Calculated properties

RPA@r2SCAN predicts that cubic Li7AgO4 in P-43m (remark: doubtful: the cell and its end members may not have kept one structure) has a mixing energy relative to Li2O and Ag2O in the Fm-3m structure of 96.67 meV/atom.